Computed values

In-Zn-O in the amorphous phase (In:Zn at. ratio 1:1), O atom (bonded to 2 In and 2 Zn; 2.93 Å from the defect) at interstitial H (charge +1; as a hydroxyl; nearest metals Zn at 2.3 Å, Zn at 2.3 Å, Zn at 2.6 Å, In at 2.6 Å and In at 2.8 Å) by r2SCAN meta-GGA (remark: not checked against measurements; a learned potential made the glass; without the cell's charged background, about 0.2 eV higher per unit of positive charge; with the core hole its sign may differ) → ΔE_B(O 1s, initial state) with respect to the pristine-film O average 0.16 eV, initial-state O 1s core-level shift (CLS) from the same atom's binding energy in the pristine structure -0.15 eV
(0001) surface of hexagonal La2O3, initially bare, after adsorbing 7.5 HCl per square nanometre, reaction HCl(g) → HCl(surface, split or whole), simulation cell with a 1.20 nm² cross-section parallel to the surface by r2SCAN+rVV10 (remark: not checked against measurements; a rebuilt layer, which a real surface needn't reach) → mean ΔE_rxn from zero up to this coverage -2.25 eV, mean ΔE_rxn from 5.8 nm⁻² up to this coverage -2.21 eV
gas-phase ion-pair formation e⁻ + Pt(CO)3(NMe3) → Pt(CO)3⁻ + NMe3⁺ + e⁻ by B2GP-PLYP-D3(BJ)//ωB97X-D3(BJ) (remark: not checked against measurements) → 0 K thermochemical threshold energy 6.93 eV
TiSi2 (Strukturbericht C54), (113) twin boundary, Sn on Ti site, one solute per 0.72 nm² of boundary, lattice parameters ordered a < b < c by r2SCAN meta-GGA (remark: not checked against measurements; the fracture surfaces are metastable) → free-surface minus interface segregation energy per solute atom (Rice-Wang, negative = embrittling), with the solute at its as-cleaved surface site -1.51 eV, Δ(2γ_int), solute left at its as-cleaved site -0.34 J/m2, free-surface segregation energy ΔE_seg^FS in TiSi2, relative to the solute on a substitutional bulk site, with the solute where cleavage leaves it (negative = segregation favored) -3.58 eV
alpha-quartz O2Si, carbon-on-oxygen substitution adjacent to copper at an interstitial site, total magnetic moment 1 μB for q = -2 and 0 μB for q = -3, metastable configuration at q = -3 by HSE06 + one-dimensional multiphonon theory (remark: one charge is never the lowest (negative U); an unsure charge correction; the repulsion is overstated; such values missed their lab check badly, and real capture can be far faster) → electron capture cross section by direct multiphonon emission at room temperature for the defect in charge state -2 1.9e-24 cm², electron capture cross section by direct multiphonon emission at 450 K for the defect in charge state -2 9.7e-23 cm², electron trapping coefficient at room temperature via direct multiphonon emission, trap charge state -2 prior to capture 3.1e-17 cm³/s
AlRu (Pm-3m), chromium-on-ruthenium substitution by PBEsol on r2SCAN geometries (remark: not checked against measurements) → dissolution energy of Cr with elemental bulk Cr and Ru as reference states 1.12 eV
O vacancy near the interface of ZrO2 on SiO2 on Si(001), interface 3, second contact of SiO2 with ZrO2, 2.7 Å into a-SiO2, Si/Zr coordination 1/1 by HISS (remark: one site in one model; the same calculation in HSE06 missed its lab check) → +1/0 CTL with respect to the VBM of Si 0.66 eV
4H-SiC (P63mc), Be on Si's site next to interstitial O, in its lowest form at each charge by HSEsol (remark: its two charges lie on unlike sites or axes; not checked against measurements) → (−/2−) thermodynamic transition level above the valence band edge 1.81 eV, pressure coefficient of the (-1/-2) charge transition level with respect to the valence band edge -3 meV/GPa, pressure derivative of the (-1/-2) level depth below the conduction-band minimum 5 meV/GPa